Computed values

ωB97M-V//ωB97X-D3(BJ) run on gaseous TiHCl3, name: trichlorohydridotitanium finished: Ti 3d contribution to the orbital occupied by the extra electron at the optimized anion geometry = 80 %, Cl 3p contribution to the orbital occupied by the extra electron at the optimized anion geometry = 12 %, portion of the geometry-optimised anion's extra-electron orbital falling outside the shells occupied in the free atoms = 8 %, rms radius of the added electron's orbital at the anion equilibrium geometry = 1.2 Å
ωB97M-V//ωB97X-D3(BJ) run on gaseous TiCpCl3, name: trichloro(cyclopentadienyl)titanium finished: Ti 3d contribution to the orbital occupied by the extra electron at the optimized anion geometry = 73 %, Cl 3p contribution to the orbital occupied by the extra electron at the optimized anion geometry = 15 %, C 2p contribution to the orbital occupied by the extra electron at the optimized anion geometry = 4 %, portion of the geometry-optimised anion's extra-electron orbital falling outside the shells occupied in the free atoms = 7 %, rms radius of the added electron's orbital at the anion equilibrium geometry = 1.4 Å
ωB97M-V//ωB97X-D3(BJ) run on gaseous Ti(NH2)2(NMe2), name: diamido(dimethylamido)titanium (remark: a ground state's spin is unsure; spin-contaminated; the ion is at best metastable) finished: Ti 3d contribution to the orbital occupied by the extra electron at the optimized anion geometry = 71 %, Ti 4s contribution to the orbital occupied by the extra electron at the optimized anion geometry = 23 %, portion of the geometry-optimised anion's extra-electron orbital falling outside the shells occupied in the free atoms = 4 %, rms radius of the added electron's orbital at the anion equilibrium geometry = 1.8 Å
ωB97M-V//ωB97X-D3(BJ) run on gaseous TiI4, name: titanium tetraiodide finished: Ti 3d contribution to the orbital occupied by the extra electron at the optimized anion geometry = 74 %, I 5p contribution to the orbital occupied by the extra electron at the optimized anion geometry = 20 %, portion of the geometry-optimised anion's extra-electron orbital falling outside the shells occupied in the free atoms = 6 %, rms radius of the added electron's orbital at the anion equilibrium geometry = 1.5 Å
ωB97M-V//ωB97X-D3(BJ) run on gaseous TiF3(NMe2), name: (dimethylamido)trifluorotitanium finished: Ti 3d contribution to the orbital occupied by the extra electron at the optimized anion geometry = 80 %, F 2p contribution to the orbital occupied by the extra electron at the optimized anion geometry = 10 %, portion of the geometry-optimised anion's extra-electron orbital falling outside the shells occupied in the free atoms = 9 %, rms radius of the added electron's orbital at the anion equilibrium geometry = 1.1 Å
ωB97M-V//ωB97X-D3(BJ) run on gaseous TiCl2(NH2)2, name: diamidodichlorotitanium finished: Ti 3d contribution to the orbital occupied by the extra electron at the optimized anion geometry = 80 %, Cl 3p contribution to the orbital occupied by the extra electron at the optimized anion geometry = 8 %, H 1s contribution to the orbital occupied by the extra electron at the optimized anion geometry = 4 %, portion of the geometry-optimised anion's extra-electron orbital falling outside the shells occupied in the free atoms = 7 %, rms radius of the added electron's orbital at the anion equilibrium geometry = 1.2 Å